Simulation summary

At the PBEsol level, Si: the Si(001) surface with 1 P and 1 H added, structure 3baeba shows an E − E_initial of -1.69 eV. At the r²SCAN level, HfO2: monoclinic HfO2 with 2 N and 1 O added, structure efdc2d shows an E − E_initial of -3.82 eV.